Calculations on K5CuSb2 in R-3m with DFT-r2SCAN yield a computed VBM–CBM gap of 1.28 eV. With DFT-r2SCAN, we obtain for Co4Mn3Fe in Im-3m a volume of 11.5 A^3/atom. Calculations on MgZnCdO3 in P1 with MACE-MPA-0 (machine-learned potential) yield a formation energy per atom of -1.81 eV/atom. With DFT-PBEsol, we obtain for Nb6SnIr in Pm-3 a formation energy per atom of -0.29 eV/atom. Calculations on IrPb in P63/mmc with DFT-HSE06 yield a DOS near EF (about ±0.4 eV) of 0.357 states/eV per atom. Calculations on Ca10CuAg in I4/mmm ((110) plane strained biaxially by +2.4%) with DFT-r2SCAN yield a lattice parameter a of 5.358 angstrom, a cell length c of 31.36 angstrom, a theoretical density of 2.112 g/cm3, an average nearest-neighbor distance ⟨dNN⟩ of 3.460 angstrom, a shortest center-to-vertex distance in the Ag coordination polyhedron of 3.198 angstrom and a maximum first-shell bond length around silver of 3.198 angstrom. Calculations on n = 2 Ruddlesden–Popper Sr3Ti2O7 with DFT-HSE06 yield a computed direct band gap of 3.720 eV. With DFT-r2SCAN, we obtain for Mo7Rh in P4/mmm a theoretical density of 10.40 g/cm3, an average nearest-neighbor distance ⟨dNN⟩ of 2.700 angstrom, a lattice parameter a of 6.262 angstrom, a cell length c of 3.152 angstrom and an average nearest-neighbor distance at the 14-coordinate Rh site of 2.918 angstrom. With optB88-vdW, we obtain for Cs3KAu2P2 in Pm (remark: doubtful) a conduction-band effective mass of 0.42 m_e. With DFT-r2SCAN, we obtain for scheelite-type CaMoO4 a lattice parameter a of 5.226 angstrom, a cell length c of 11.38 angstrom, a theoretical density of 4.274 g/cm3, an average nearest-neighbor distance ⟨dNN⟩ of 1.888 angstrom and an average nearest-neighbor distance around Ca (CN = 8) of 2.454 angstrom. In experiments on it, a = 5.24, c = 11.46 Å (H0_4) and the density is 4.255 g/cm³ (tetragonal, X-ray density). With TASK, we obtain for NaLiZnSe2 in P3m1 a computed direct band gap of 2.781 eV. Calculations on ZrRuRhGa in F-43m with DFT-HSE06 (remark: without LO-TO splitting) yield an ω_max(Γ) of 225 1/cm.